First-principles data

Calculations on the ligand transfer F* + AlCl3 → Cl* + AlFCl2, which hands Cl to the added Al atom (originally bonded to 5 F) on α-AlF3(01-12) with one added AlF3 unit (1.92 nm² cell) with r²SCAN+rVV10 yield a new Cl–Al bond length in the product of 2.06 Å.